Simulation summary

crystal; space group; case; functional; remark; highest stable charge [e]
zinc-blende InP; F-43m, #216; complex of Mg substituting for In and an In monovacancy; HSE06; "Mg_In–v_In(0) can rearrange into a lower defect; the host may rearrange around Mg_In–v_In(0); Mg_In–v_In can rearrange into a lower defect; shallow levels aren't counted"; 0
quartz (SiO2); P3221, #154; complex of the F interstitial and the F interstitial; HSE06; "the host may rearrange around F_i–F_i(0); shallow levels aren't counted"; 0